- a single Ru adatom on Cu(111) with Ti in a quarter of its top layer: r2SCAN+rVV10 (remark: the added element's arrangement is assumed) energy change upon incorporation by exchange with a surface atom -0.653 eV